When one Cr atom on free-standing pristine monolayer 1H-WS2 (where it lands) is calculated with r²SCAN+rVV10, the Bader partial charge of chromium is 0.60 e, the m_Hirshfeld(Cr) is 4.84 μ_B, the net spin moment is 6 μ_B, the shortest Cr-S distance is 2.48 angstrom and the shortest Cr-W distance is 3.21 angstrom.

When one Cr atom on unsupported monolayer h-BN with a di-vacancy defect (where it lands) is calculated with r²SCAN+rVV10, the Bader partial charge of chromium is 1.15 e, the m_Hirshfeld(Cr) is 3.52 μ_B, the net spin moment is 4 μ_B, the shortest Cr-N distance is 1.88 angstrom and the shortest Cr-B distance is 2.28 angstrom.

We ran r²SCAN+rVV10 on one Cr atom on free-standing monolayer 1H-MoS2 with one S vacancy in the upper face (where it lands from above) and found that its Bader partial charge of chromium is 0.74 e, its m_Hirshfeld(Cr) is 4.12 μ_B, its net spin moment is 4 μ_B and its shortest Cr-Mo distance is 2.71 angstrom.

When chromium on the iridium sublattice at the γus configuration for (111) slip by 1/6[11-2] in Ir in Fm-3m, cubic is calculated with r2SCAN, the Bader charge of Cr at the site nearest the fault plane is 1.12 e, the distance between chromium and its closest atom, for Cr on the site nearest the fault plane is 2.662 angstrom, the Q_Bader(Cr), far from the fault is 1.13 e, the distance between Cr and its closest neighboring atom, far from the fault is 2.694 angstrom and the relaxation volume far from the fault is -1.5 Å³.

When one Cr atom on free-standing monolayer 1H-WSe2 with a vacancy of one W and three of its Se neighbours (cut from the upper face) (where it lands from below) is calculated with r²SCAN+rVV10, the Bader partial charge of chromium is 0.86 e, the m_Hirshfeld(Cr) is 3.14 μ_B, the net spin moment is 2 μ_B, the shortest Cr-Se distance is 2.42 angstrom and the shortest Cr-W distance is 2.91 angstrom.

We ran r²SCAN+rVV10 on one Cr atom on free-standing monolayer 1H-MoSe2 with one Se vacancy in the upper face (where it lands from below) and found that its Bader partial charge of chromium is 0.82 e, its m_Hirshfeld(Cr) is 4.43 μ_B, its net spin moment is 6 μ_B, its shortest Cr-Se distance is 2.49 angstrom and its shortest Cr-Mo distance is 3.10 angstrom.

When one Cr atom on free-standing monolayer GaSe with one Se vacancy in the upper face (where it lands from below) is calculated with r²SCAN+rVV10, the Bader partial charge of chromium is 0.78 e, the m_Hirshfeld(Cr) is 4.58 μ_B, the net spin moment is 4 μ_B and the shortest Cr-Se distance is 2.58 angstrom.